{"compound": "diamond cubic Si", "system": "complex formed by substitutional Al and substitutional Pt, charge 0, spin 1/2, about C1 symmetry, nucleus: Si with 3 Si at 2.34 to 2.36 Å and 1 Pt at 2.35 Å, with the most spin", "method": "DD-PBE0 on HSE06 geometries", "remark": "the isotropic part lacks core polarization", "²⁹Si Fermi contact term [MHz]": -53.5, "silicon-29 dipolar hyperfine coupling constant (A∥ − A_iso)/2 [MHz]": -22.8}